DFT results

| Formula | Symmetry | Theory | Modulus of rigidity (G) [GPa] | E-modulus [GPa] |
|---|---|---|---|---|
| Mg2Ti2C | #164 | r2SCAN | 52 | 129 |
| Ag2Pb3Se4 | #166 | r2SCAN+rVV10 | 22 | 58 |